r2SCAN meta-GGA predicts that La2FePd6 [Fm-3m] has a volume per atom of 19.0 Å³/atom. r2SCAN meta-GGA predicts that Ca2HfTiO6 [P21/c] has a volume per atom of 11.9 Å³/atom. r²SCAN+U gives V₂TiO₇ [#148] a volume per atom of 17.0 Å³/atom. r2SCAN meta-GGA gives Zn₇Mg₃Te₂O₁₆ [#20] a volume per atom of 11.1 Å³/atom.